Simulation summary

Within r2SCAN+D3(BJ)-ATM, Na4Ag2Br5Cl (space group #65) (remark: doubtful: it includes the strain energy of another functional's geometry) is found to have a mixing energy relative to Na2AgCl3 and Na2AgBr3 in the I4/mmm structure of 9.318 meV/atom.